Calculated properties

r2SCAN run on InGaZnO4 (amorphous, low density, 5.24 g/cm³), In atom (bonded to 5 O; to 6 O without the defect; 2.36 Å from the defect) at an O vacancy (charge 0; the missing O was bonded to 2 In and 1 Ga; nearest metals In at 2.4 Å, In at 2.5 Å, Ga at 3.1 Å, Ga at 3.4 Å and In at 3.5 Å) (remark: such values missed their lab check, which had only other elements; a learned potential made the glass) finished: ¹¹⁵In quadrupole coupling C_Q (eQV_zz/h) = 121 MHz, quadrupolar asymmetry parameter η_Q = 0.87